cubic V₆InGa (No. 200) (double counting: fixed, bands: pbesol, kelvin: 600) was studied in PBEsol+DMFT at 600 K with a fixed double counting, paramagnetic, where its paramagnet's gap by DMFT equals 0.0 eV, its mass enhancement by DMFT equals 1.54, its electronic heat capacity coefficient γ by DMFT, per formula unit equals 79.7 mJ/(mol K²), its paramagnet's largest lasting local moment along one axis by DMFT equals 0.60 μB and its largest instantaneous local moment along one axis by DMFT equals 2.01 μB.
Within r2SCAN+rVV10, NbP2Se7 (Cccm) (no spin) is found to have a formation energy of -0.33 eV per atom.
Within r2SCAN, trigonal Ta₃Fe₃BiSb₂ (No. 156) is found to have a net magnetic moment of 0.00 μB per atom.
Within r2SCAN, monoclinic Zr₄PtSi₄ (No. 14) is found to have a net magnetic moment of 0.00 μB per atom.
LiNiO2 (C2/m) was studied in r2SCAN+U, where its shear modulus equals 92 GPa and its Young's modulus equals 230 GPa.
Within r2SCAN, the (01-18) surface of Ti2W2C3 (R-3m) is found to have a surface energy of 2.33 J/m².
The (101) surface of tetragonal NiPt (No. 141) was studied in r2SCAN, where its work function equals 4.71 eV.
Within r2SCAN+rVV10, NaMg2AlS4 (I-4) is found to have a formation energy of -1.48 eV per atom.
monoclinic BaSnSb₂S₆ (No. 15) was studied in r2SCAN, where its formation energy equals -0.77 eV per atom.
triclinic BiGaO₂ (No. 1) was studied in r2SCAN+rVV10, where its net magnetic moment equals 0.00 μB per atom.
Within r2SCAN, the (210) surface of tetragonal Ti₂W₈Mn₅ (No. 136) is found to have a surface energy of 2.99 J/m².
SrHgSb2O7 (Imma) was studied in HSE06, where its calculated least direct gap equals 2.97 eV, its density equals 7.45 g/cm³ and its energy above competing phases equals 8 meV/atom.